formula & system & theory & remark & result \\
\hline
α-cristobalite SiO2(101) with 4.9 single silanols per nm² & reaction O-Ni(iPr-amd)* + H2S → O-Ni(SH)* + HiPr-amd (co-reactant's ligand exchange; following O-H* + Ni(iPr-amd)2 → O-Ni(iPr-amd)* + HiPr-amd; the grafted Ni is bonded to one O and one OH of the surface; iPr-amd = N,N'-diisopropylacetamidinato), 1.63 nm² cell & transition-state theory on r²SCAN+rVV10 & this method missed its lab check on barriers; a lower path may exist; a spin crossing wasn't calculated; the products lie above the transition state; the reference surface isn't in its lowest form; the reference surface relaxed to a lower form & log10 of the rate of crossing the barrier in s⁻¹ (from the gas at 1 Torr, per free site, 100 °C) -1.4; log10 of the rate of crossing the barrier in s⁻¹ (from the gas at 1 Torr, per free site, 200 °C) -0.9; log10 of the rate of crossing the barrier in s⁻¹ (from the gas at 1 Torr, per free site, 300 °C) -0.5; log10 of the rate of crossing the barrier in s⁻¹ (from the gas at 1 Torr, per free site, 400 °C) -0.2; log10 of the rate constant of crossing the barrier in s⁻¹ (from the adsorbed state, 100 °C) 1.9; log10 of the rate constant of crossing the barrier in s⁻¹ (from the adsorbed state, 200 °C) 4.1 \\
OH-covered a-InGaZnO₄ with 6.9 OH sites per nm² & reaction OH* + aniline → NHPh* + H2O (surface group's replacement), lateral cell size 1.16 nm² & transition-state theory on HSE06-D3(BJ)//r²SCAN+rVV10 & not checked against measurements; a higher saddle may lie on the way; one patch of a glass that a learned potential made; the barrier may be largely the molecule's release from another site; the products lie above the transition state & log10 of the rate of crossing the barrier in s⁻¹ (from the gas at 1 Torr, per free site, 300 °C) 4.0; log10 of the rate of crossing the barrier in s⁻¹ (from the gas at 1 Torr, per free site, 400 °C) 3.5; log10 of the rate constant of crossing the barrier in s⁻¹ (from the adsorbed state, 100 °C) 4.1; log10 of the rate constant of crossing the barrier in s⁻¹ (from the adsorbed state, 200 °C) 6.0; log10 of the rate constant of crossing the barrier in s⁻¹ (from the adsorbed state, 300 °C) 7.3; log10 of the rate constant of crossing the barrier in s⁻¹ (from the adsorbed state, 400 °C) 8.1 \\
Si(110):H (one H per top-layer Si) & reaction Si-H* + InMe3 → Si-InMe2* + CH4 (ligand exchange on a hydrogen-ended surface), lateral cell size 1.25 nm² & transition-state theory on HSE06-D3(BJ)//r²SCAN+rVV10 with a CCSD(T) cluster correction & not checked against measurements & log10 of the rate of crossing the barrier in s⁻¹ (from the gas at 1 Torr, per free site, 100 °C) -13.9; log10 of the rate of crossing the barrier in s⁻¹ (from the gas at 1 Torr, per free site, 200 °C) -11.0; log10 of the rate of crossing the barrier in s⁻¹ (from the gas at 1 Torr, per free site, 300 °C) -9.0; log10 of the rate of crossing the barrier in s⁻¹ (from the gas at 1 Torr, per free site, 400 °C) -7.6; log10 of the rate constant of crossing the barrier in s⁻¹ (from the adsorbed state, 100 °C) -7.8; log10 of the rate constant of crossing the barrier in s⁻¹ (from the adsorbed state, 200 °C) -3.5 \\
bare monoclinic WO3(001) & reaction H2O → OH* + H* (dissociative adsorption), 1.08 nm² cell & transition-state theory on ωB97M-V//r²SCAN+rVV10 & r2SCAN+rVV10 missed its lab check on barriers & log10 of the rate of crossing the barrier in s⁻¹ (from the gas at 1 Torr, per free site, 300 °C) 1.3; log10 of the rate of crossing the barrier in s⁻¹ (from the gas at 1 Torr, per free site, 400 °C) 1.4; log10 of the rate constant of crossing the barrier in s⁻¹ (from the adsorbed state, 100 °C) -2.2; log10 of the rate constant of crossing the barrier in s⁻¹ (from the adsorbed state, 200 °C) 0.9; log10 of the rate constant of crossing the barrier in s⁻¹ (from the adsorbed state, 300 °C) 2.9; log10 of the rate constant of crossing the barrier in s⁻¹ (from the adsorbed state, 400 °C) 4.3 \\
clean GaN(101̄0) surface & reaction PH3(g) → PH2* + H* (dissociative adsorption; PH2 goes to the Ga atom and H to the N atom) at two bonded surface atoms (bare Ga and bare N), lateral cell area of 1.32 nm² & transition-state theory on r²SCAN+rVV10 & this method missed its lab check on barriers & log10 of the rate of crossing the barrier in s⁻¹ (from the gas at 1 Torr, per free site, 700 °C) 3.6; log10 of the rate of crossing the barrier in s⁻¹ (from the gas at 1 Torr, per free site, 900 °C) 3.6; log10 of the rate of crossing the barrier in s⁻¹ (from the gas at 1 Torr, per free site, 1100 °C) 3.6; log10 of the rate constant of crossing the barrier in s⁻¹ (from the adsorbed state, 700 °C) 9.2; log10 of the rate constant of crossing the barrier in s⁻¹ (from the adsorbed state, 900 °C) 9.9; log10 of the rate constant of crossing the barrier in s⁻¹ (from the adsorbed state, 1100 °C) 10.4 \\
hydroxylated m-ZrO₂(1̄11) surface with 4.5 nm⁻² of bridging OH & reaction O-AlMe(OiPr)* + H2O → O-Al(OH)(OiPr)* + CH4 (co-reactant's ligand exchange; following O-H* + AlMe2(OiPr) → O-AlMe(OiPr)* + CH4; the grafted Al is bonded to two O of the surface), lateral cell size 1.33 nm² & transition-state theory on RPBE//r²SCAN+rVV10 & r2SCAN+rVV10 missed its lab check on barriers; a higher saddle may lie on the way; the barrier may be largely the molecule's release from another site & log10 of the rate of crossing the barrier in s⁻¹ (from the gas at 1 Torr, per free site, 300 °C) -6.0; log10 of the rate of crossing the barrier in s⁻¹ (from the gas at 1 Torr, per free site, 400 °C) -4.9; log10 of the rate constant of crossing the barrier in s⁻¹ (from the adsorbed state, 100 °C) -6.7; log10 of the rate constant of crossing the barrier in s⁻¹ (from the adsorbed state, 200 °C) -2.6; log10 of the rate constant of crossing the barrier in s⁻¹ (from the adsorbed state, 300 °C) 0.0; log10 of the rate constant of crossing the barrier in s⁻¹ (from the adsorbed state, 400 °C) 1.9 \\
otherwise unpassivated GaSb(110) surface & reaction H2(g) + Cl* → H* + HCl(g) (exchange with a surface group; the molecule's H atom bonds to the surface group's Cl atom, and the rest of the molecule stays on the surface) at a surface Ga atom, co-adsorbed H on an adjacent Sb, slab supercell with 1.58 nm² surface area per side & transition-state theory on rev-vdW-DF2//r²SCAN+rVV10 & not checked against measurements; the products lie above the transition state & log10 of the rate of crossing the barrier in s⁻¹ (from the gas at 1 Torr, per free site, 400 °C) -3.2; log10 of the rate of crossing the barrier in s⁻¹ (from the gas at 1 Torr, per free site, 550 °C) -2.0; log10 of the rate of crossing the barrier in s⁻¹ (from the gas at 1 Torr, per free site, 700 °C) -1.2 \\
clean AlN(11-20) & reaction C3H8(g) → CH(CH3)2* + H* (dissociative adsorption; CH(CH3)2 goes to the Al atom and H to the N atom) at two bonded surface atoms (bare Al and bare N), 1.07 nm² cell & transition-state theory on HSE06-D3(BJ)//r²SCAN+rVV10 & r2SCAN+rVV10 missed its lab check on barriers & log10 of the rate of crossing the barrier in s⁻¹ (from the gas at 1 Torr, per free site, 1100 °C) -1.1; log10 of the rate of crossing the barrier in s⁻¹ (from the gas at 1 Torr, per free site, 1350 °C) -0.6; log10 of the rate of crossing the barrier in s⁻¹ (from the gas at 1 Torr, per free site, 1600 °C) -0.1; log10 of the rate constant of crossing the barrier in s⁻¹ (from the adsorbed state, 1100 °C) 7.0; log10 of the rate constant of crossing the barrier in s⁻¹ (from the adsorbed state, 1350 °C) 7.8; log10 of the rate constant of crossing the barrier in s⁻¹ (from the adsorbed state, 1600 °C) 8.4 \\